a 6-atom Pt cluster on bare WC(0001), ending in W, lowest flat-lying form by r2SCAN+rVV10 -> d_min(Pt-Pt) in the cluster 2.81 Å, shortest bond length to surface W 2.54 Å, q_B(cluster) -3.94 e, cluster-projected net spin moment, Hirshfeld scheme 0.0 μ_B, binding energy of the cluster to the surface, relative to the free cluster in the same frozen geometry (positive if bound) 25.29 eV
gas-phase reaction SeMe(NH2) → SeMe + NH2 by PBE0-D3(BJ) (remark: not checked against measurements) -> bond-breaking enthalpy at 298 K 236.6 kJ mol⁻¹, reaction entropy at 298 K and 1 bar 148 J/(mol K)
IGZO (ZnInGaO4) in No. 160, Co substitutional on In (Co_In), ordered model, neutral, 1e20 defects/cm³, averaged over directions by PBEsol (partly with r2SCAN force constants) + T-matrix and Boltzmann transport (remark: the same calculation in r2SCAN missed its lab check; the real, disordered material conducts heat much less well; probably a little high, from the phonon mesh) -> relative decrease in lattice thermal conductivity κ_L at 300 K 7.5 %, defect-induced thermal resistivity at 300 K 3.5 m K/kW
Te on Se's site in free-standing monolayer 1T-SnSe2 by r2SCAN+rVV10 (remark: not checked against measurements) -> q = 0 formation energy w.r.t. solid Te and solid Se 0.56 eV
gaseous NHCl2⁺, doublet, cation of: dichloroamine by ωB97X-D3(BJ) -> Hirshfeld charge of the nitrogen atom 0.07 e, Hirshfeld charge of the hydrogen atom 0.24 e, net charge on each Cl atom from Hirshfeld population analysis 0.35 e, Hirshfeld spin population on the N atom 0.50, Hirshfeld spin population on the H atom 0.02, Hirshfeld spin population on each Cl atom 0.24
clean Cu2O(111), ordered monolayer of the phosphonic acid C6H6F9O3P (R-PO(OH)2 → RPO3H* + H*, R = 1H,1H,2H,2H-perfluorohexyl, H* on a surface anion), 1.61 molecules per nm², 1 per cell by BEEF-vdW on rev-vdW-DF2 geometries (remark: not checked against measurements; a non-stoichiometric surface may be more stable; protons moved, so the layer isn't quite the equation's product; includes a rearrangement of the surface) -> ΔE_rxn per molecule (vs uncoated surface + gas, negative if favourable) -2.36 eV
Cu(110) + 8.4 Cl/nm² (adsorbed on the bare surface), reaction Cl(g) → Cl(surface), 0.72 nm² cell by r2SCAN+rVV10 (remark: this method missed its lab check) -> cumulative average reaction energy up to this coverage, starting from zero -3.64 eV
Hacac adsorbed on Pt(111), Hacac: acetylacetone (enol) by detailed balance with unit sticking on r2SCAN+rVV10//rev-vdW-DF2 (remark: the same calculation in rev-vdW-DF2 missed its lab check on binding energies) -> log10 k_des (s⁻¹) at 200 °C 2.0, log10 k_des (s⁻¹) at 300 °C 5.0, log10 k_des (s⁻¹) at 400 °C 7.0
amorphous Ga2O3, Ga atom (neighbours O at 1.84, 1.85, 1.89 and 1.99 Å; nearest metal Ga at 2.69 Å; 2.05 Å from the defect) at an O vacancy holding one H (charge 0; as H on metal; the missing O was bonded to 3 Ga; nearest metals Ga at 1.8 Å, Ga at 2.0 Å, Ga at 2.1 Å, Ga at 3.2 Å and Ga at 3.4 Å) by HSE06 on r2SCAN geometries (remark: a learned potential made the glass; this form is never the stable one in HSE06) -> s-projected atomic spin population (PAW sphere) 0.025 electrons, p-electron spin moment of the atom within its PAW sphere 0.032 electrons, atomic d spin population ρ_d within the PAW radius 0.019 electrons
Mn/1H-MoSe2 free-standing monolayer with one Se2 double vacancy, both Se atoms of a column removed (one Mn atom) by r2SCAN+rVV10 (remark: this method missed its lab check) -> depth of the deepest binding site below the free-atom energy (positive if bound) 2.99 eV, energy change on moving one Mn atom from the bulk to its most stable site 0.46 eV, ΔE_min (ref. adatom on pristine sheet) -2.11 eV
wurtzite zinc monoxide, As substitutional on O (As_O), charge +1, spin 1, about C1 symmetry by DD-PBE0 on HSE06 geometries -> total spin population on the As atoms 1.10 electrons, total spin population on the O atoms 0.55 electrons, total spin population on the Zn atoms 0.35 electrons
Ru-adsorbed fcc Rh(100), 1 Ru atom per simulation cell, 116 Å² surface cell by PBEsol + Boltzmann transport (remark: the same calculation in r2SCAN missed its lab check; a lower electronic state was found but not used) -> diffuse scattering fraction 1 - p (0 for specular scattering) 0.632, resistivity increase due to surface scattering times film thickness, per surface, for thick films 4.23 μΩ cm nm, σ_diff per defect 29.1 Å², increase in ρt over the clean surface, normalized to 1 defect per nm² 1.95 μΩ cm nm